HSE06 run on RaPdO3 in P63mc, no. 186 finished: theoretical maximum gap around the Fermi energy = 3.170 eV, theoretical electronic gap between occupied and empty levels = 3.170 eV